First-principles data

reaction Mo(CH2CHCH2)4(g) + 2 chd(g) → Mo(s) + 2 C6H6(g) + 4 CH3CHCH2(g), chd: 1,3-cyclohexadiene by ωB97M-V with measured sublimation enthalpies (remark: this method missed its lab check) → heat of reaction at 298 K (ΔH) -3.62 eV